Calculated properties

| Crystal | Space group | Method | Cell volume per atom [Å^3/atom] |
|---|---|---|---|
| Al4SnGeSi2O14 | Cm | rigid-ion Morse (force field) | 10.7 |